First-principles data

Q: What does PBEsol give for Co2HfSi2(100) (#139) (film thickness 7.4 Å)?
A: The DOS within ~0.2 eV of EF is 0.953 states/eV per atom.

Q: What does PBEsol give for LaNiSi2 (Cmcm)?
A: The DOS within ~0.2 eV of EF is 0.432 states/eV per atom.

Task: estimate the LDA result for fcc Ru(111) (film thickness 8.8 Å).
Answer: DOS within ~0.2 eV of EF 1.708 states/eV per atom

Task: estimate the PBE result for the (001) surface of TiVSi4 (P2/c) (5.8 Å film).
Answer: DOS within ~0.2 eV of EF 0.621 states/eV per atom